Simulation summary

Q: What does DD-PBE0 give for an H at an O vacancy site in amorphous In Sc oxide with In and Sc in the atomic ratio 5:1 (sample of 5 electron-trapping sites, Fermi energy at the conduction band edge) (remark: a learned potential made the glass; not checked against measurements)?
A: The share of sites whose stable charge is +1 is 80 % and the share of sites whose stable charge is -1 is 20 %.